DFT results

| Formula | System | Method | Remark | Result |
|---|---|---|---|---|
| a-In-Zn-O (cation ratio In:Zn = 1:5) | O atom (neighbours Zn at 1.96 Å (which has 4 O), Zn at 1.97 Å (4 O), Zn at 2.02 Å (5 O), In at 2.14 Å (6 O)), non-defective cell, melt-quench realization 5, spectrum broadened by 1 eV, photon energies calibrated using the experimental ZnO peak | r2SCAN with half a core hole | such values missed their lab check; a learned potential made the glass | O K-edge onset energy (σ = 0.25 Mb) 532.00 eV; center of mass of the O K-edge XAS spectrum between 528 and 548 eV 538.87 eV; O K-edge NEXAFS peak position (1st of 3) 534.8 eV; E<sub>peak</sub> (O K-edge XAS, 2nd of 3 peaks) 537.6 eV; hν at O K-edge XAS peak 3 of 3 546.1 eV |
| amorphous In-Ga oxide (In:Ga = 3:1) | O atom (of those within 4 Å) whose 1s level changes most at an O vacancy (charge +2) | r2SCAN with a full core hole | such values missed their lab check; a learned potential made the glass; some sites aren't minima in HSE06; some sites include a lasting rearrangement of the glass | mean O K-edge absorption onset over the 6 sites bonded to 3 In (cross-section threshold 0.25 Mb, 1 eV broadening, calibrated to the measured ZnO peak) 531.05 eV; mean O K-edge absorption threshold energy over the 6 sites coordinated to 3 In and 1 Ga (defined at 0.25 Mb, 1 eV broadening, energy axis calibrated on the measured ZnO peak) 531.88 eV; mean O K-edge absorption onset over the 8 sites bonded to 4 In (cross-section threshold 0.25 Mb, 1 eV broadening, calibrated to the measured ZnO peak) 531.42 eV; spectral center of mass of the oxygen K-edge XAS within 528–548 eV, after 1 eV broadening and alignment to the measured ZnO peak, mean over 35 sites 538.31 eV; lowest O K-edge XAS centroid among 35 sites (528–548 eV window, 1 eV broadening, aligned to the experimental peak of ZnO) 537.72 eV; O K-edge absorption centroid (528–548 eV, 1 eV broadening, calibrated to the measured ZnO peak, maximum over 35 sites) 539.06 eV |